First-principles data

Formula & Space group & Functional & Remark & Result \\
\hline
Ag$_{7}$InSb$_{2}$Zn$_{2}$ & Cmmm & r²SCAN & - & states at the Fermi level per eV per atom of its element (Ag 4d) 0.045; states at the Fermi level per eV per atom of its element (Zn 3d) 0.010; states at the Fermi level per eV per atom of its element (In 5s) 0.11; states at the Fermi level per eV per atom of its element (In 5p) 0.41; states at the Fermi level per eV per atom of its element (Sb 5s) 0.031; states at the Fermi level per eV per atom of its element (Sb 5p) 0.53 \\
Mg$_{2}$O$_{8}$Rh$_{3}$ & C2/m & r²SCAN & - & formation energy -1.47 eV/atom \\
SrNp2N4 & I41/amd & r²SCAN & - & volume 17.7 Å³/atom \\
La4Sn2C & I4/mmm & r²SCAN & - & plasma frequency 0.94 eV; rms Fermi velocity 3.21 ×10⁵ m/s; resistivity times mean free path 193 ×10⁻¹⁶ Ω m²; lowest plasma frequency 0.88 eV; highest plasma frequency 1.07 eV; resistivity times mean free path along best axis 163 ×10⁻¹⁶ Ω m² \\
As$_{2}$Zr$_{3}$ & Pnma & r²SCAN & - & mean Bader basin volume (Zr) 16.8 Å³; mean Bader basin volume (As) 25.4 Å³ \\
As$_{2}$BiS$_{4}$ & P1 & r²SCAN+rVV10 & - & mean Bader charge (Bi) 1.35 e; mean Bader charge (As) 0.75 e; mean Bader charge (S) -0.71 e \\
MnSe$_{8}$V$_{4}$ & F-43m & r²SCAN & - & volume 21.2 Å³/atom \\
B$_{4}$Zr$_{3}$ & Immm & r²SCAN & - & mean Bader charge (Zr) 1.41 e; mean Bader charge (B) -1.06 e \\
Fe2OF3 & Amm2 & r²SCAN+U & - & Curie Weiss temperature -678 K \\
Se$_{4}$Tl$_{2}$TmY & P2/m & r²SCAN+rVV10 shifted to the HSE06 gap & - & refractive index at 589 nm (along b) 2.90; refractive index at 589 nm (along a) 2.91; refractive index at 589 nm (perpendicular to the ab plane) 3.05 \\
Ag$_{8}$BaIn$_{4}$ & I4/mmm & r²SCAN & - & colour CIELAB (L*) 87; colour CIELAB (a*) 2; colour CIELAB (b*) 2; colour CIELAB (C*) 3 \\
AuNNbTi$_{2}$ & P4/mmm & r²SCAN & - & electrons per atom (filled shells, Ti 3d) 2.8; band centre from the Fermi level (filled shells, Ti 3d) -2.11 eV; electrons per atom (filled shells, Nb 4d) 4.1; band centre from the Fermi level (filled shells, Nb 4d) -2.59 eV; electrons per atom (filled shells, Au 5d) 9.5; band centre from the Fermi level (filled shells, Au 5d) -5.24 eV \\
Cu3GeS4 & I-42m & r²SCAN & - & colour CIELAB (L*) 55; colour CIELAB (a*) -7; colour CIELAB (b*) 6; colour CIELAB (C*) 9 \\
Fe$_{3}$Ru$_{3}$V$_{2}$ & R3m & r²SCAN & - & bulk modulus 228 GPa \\
Y$_{2}$Se$_{3}$ (yttrium sesquiselenide) & P2$_{1}$/m & r²SCAN+rVV10 & - & electrons per atom (filled shells, Y 4d) 1.7; electrons per atom (filled shells, Se 4p) 4.7; band centre from the valence band top (filled shells, Se 4p) -1.75 eV \\
ordered Sc$_{2}$Mg$_{0.5}$Zn$_{0.5}$Ga & R-3m & r²SCAN & - & absorption of a small sphere in water (400 to 700 nm) 15 μm²/μm³; absorption of a small sphere in water (700 to 1350 nm) 3.7 μm²/μm³ \\
C$_{9}$H$_{11}$FN$_{6}$O$_{2}$ & P-1 & r²SCAN+rVV10 & - & hole mass (along a) 6.5 m_e; hole mass (at 6° from [01−1]) 17 m_e \\
Ca$_{3}$Ge$_{4}$Ru$_{4}$ & I-43m & r²SCAN & metallic, and in good metals electrons carry most of the heat & bulk over shear modulus 2.52; longitudinal sound speed 5.35 km/s; transverse sound speed 2.72 km/s; mean sound speed 3.05 km/s; Debye temperature 337 K; minimum lattice thermal conductivity 0.83 W/(m K) \\
β-O$_{5}$PV$_{2}$ & I4$_{1}$/amd & r²SCAN+U & - & resistivity times mean free path along worst axis 542 ×10⁻¹⁶ Ω m²; spin polarisation of current 100 % \\
PdRb$_{2}$Sb$_{2}$ & Cmcm & r²SCAN+rVV10 & - & volume 34.7 Å³/atom \\
KTlPbSe2 & C2/m & r²SCAN+rVV10 & - & field gradient Vzz (Pb) -11.5 ×10²¹ V/m²; field gradient's asymmetry (Pb) 0.71 \\
CoHf$_{2}$Mo & P4/mmm & r²SCAN & - & nearest neighbours (Hf–Co) 2.80 Å; nearest neighbours (Hf–Mo) 2.80 Å \\
O$_{4}$RaSr & C2/m & HSE & - & calculated least direct gap 4.83 eV; calculated band gap with spin-orbit coupling 4.47 eV; calculated least direct gap with spin-orbit coupling 4.81 eV \\
Cs$_{2}$Cu$_{3}$F$_{12}$Pd & R-3m & r²SCAN & - & energy above hull 0.0 meV/atom; cohesive energy 3.64 eV/atom; density 4.62 g/cm³ \\
NaSr2InCl8 & P2/m & r²SCAN+rVV10 & - & volume 28.5 Å³/atom \\
MgRb$_{2}$Te$_{6}$U$_{2}$ & C2/m & r²SCAN+rVV10 & - & field gradient Vzz (Rb) -3.46 ×10²¹ V/m²; field gradient's asymmetry (Rb) 0.02; quadrupole coupling size (Rb) 11.2 MHz; highest NQR line (Rb) 5.59 MHz; field gradient Vzz (Mg) -0.153 ×10²¹ V/m²; field gradient's asymmetry (Mg) 0.94 \\
Cl$_{6}$HgKPa & P-31c & r²SCAN+rVV10 & - & volume 35.6 Å³/atom \\
NaO$_{8}$PtS$_{2}$ & C2/m & HSE & - & sizes of the largest moments within atomic spheres (Pt) 0.57 μB \\
CrO$_{24}$P$_{6}$Sn$_{3}$ & R3 & r²SCAN & - & hole mass (in the ab plane) 16 m_e; hole mass (along c) 4.1 m_e \\
NaNdP2S6 & P-1 & r²SCAN shifted to the HSE06 gap & - & refractive index at long wavelengths 2.27; electronic permittivity 5.13; refractive index at 589 nm 2.37; birefringence at long wavelengths 0.189; birefringence at 589 nm 0.209; Abbe number 17 \\
Ni$_{5}$TaZn$_{2}$ & I4/mmm & r²SCAN & - & unscreened plasma energy of free electrons 3.16 eV; least unscreened plasma energy over polarisations 2.75 eV; lowest plasmon 15.48 eV; sunlight absorbed by an opaque piece 40 %; daylight through a 10 nm film 12 %; width of hyperbolic range 0.00 eV \\
Bi$_{3}$C$_{2}$La$_{7}$ & Cmmm & r²SCAN+rVV10 & elastically unstable & elastic constant (C44) -6.0 GPa; elastic constant (C55) 32.4 GPa; elastic constant (C66) 35.2 GPa \\